[DFT (r2SCAN)] Al₃Ir₂Li₃ in R3m: net magnetization = 0.0 μB/atom
[DFT (r2SCAN)] Ra4HfO6 in R-3c: net magnetization = 0.0 μB/atom
[DFT (r2SCAN)] Cu₄Ga₃Hg₈PtS₁₆ in I4̄: net magnetization = 0.0 μB/atom
[DFT (r2SCAN)] BiLiO₆Si₂ in C2/c: net magnetization = 0.0 μB/atom